Calculated properties

* B1 Fe2 in #140, point defect Ni(Fe), 1 of 16 replaced: HSE (remark: doubtful) substitution energy 0.17 eV
* Pt5Al3 in Pbam, Ni substituting for Pt (next to 5 Al and 7 Pt), 1 in 20: optB88-vdW (remark: doubtful: it includes the strain energy of another functional's geometry) substitution energy 0.45 eV
* Zr5In in P-62m, Cd substituting for In, 1 in 6: HSE substitution energy 0.77 eV
* Al2 Cu1 Ga3 O8 in #44, point defect F(O) (next to 2 Al and 2 Ga), 1 of 16 replaced: HSE (remark: doubtful: the cell isn't fully relaxed) substitution energy 1.57 eV
* Hf1 Se6 Te2 Zr3 in #8, point defect Cl(Se) (site 4 of 6), 1 of 24 replaced: HSE06+D3(BJ) (remark: doubtful: it includes the strain energy of another functional's geometry) substitution energy -0.23 eV
* Rb2K2CdBi2 in R-3m, Hg substituting for Cd, 1 in 4: r²SCAN substitution energy -0.10 eV
* Al3 Cu2 La1 in #191, point defect Co(Cu), 1 of 18 replaced: SevenNet-0 (machine-learned potential) substitution energy -0.22 eV
* Pt2 Se7 Te1 Ti2 in #6, point defect Mo(Pt) (next to 5 Se and 1 Te), 1 of 4 replaced: rVV10 substitution energy 0.52 eV
* Al7 Au1 Sr2 in #99, point defect Ga(Al) (site 1 of 5), 1 of 28 replaced: SCAN+rVV10 (remark: doubtful: it includes the strain energy of another functional's geometry) substitution energy -0.33 eV
* Rh1 Sn2 in #140, point defect Ga(Sn), 1 of 16 replaced: r²SCAN substitution energy -0.01 eV
* Ba1 Mg2 Si2 in #139, point defect Li(Mg), 1 of 10 replaced: GGA-PBEsol substitution energy -0.03 eV
* As2 Cu1 Pd7 in #139, point defect Ge(As), 1 of 6 replaced: r²SCAN substitution energy -0.26 eV
* Al1 Ca2 Zn7 in #115, point defect Sc(Ca), 1 of 8 replaced: rev-vdW-DF2 (remark: doubtful: it includes the strain energy of another functional's geometry) substitution energy 0.29 eV
* As2 Ba1 Cu4 in #166, point defect Sn(As), 1 of 8 replaced: GGA-PBEsol substitution energy 0.78 eV
* Au1 Bi1 K2 in #63, point defect Si(Bi), 1 of 8 replaced: PET-OMat-S (machine-learned potential) substitution energy 1.05 eV
* Ni2In-type MnCoGe, vanadium atom occupying a manganese lattice site, 1 of 12 replaced: BLYP (remark: doubtful: it includes the strain energy of another functional's geometry) substitution energy -0.02 eV